Crystal	Symmetry	Theory	ρλ along the worst axis [×10⁻¹⁶ Ω m²]
NiRh2InC	P4/mmm	r²SCAN	14.9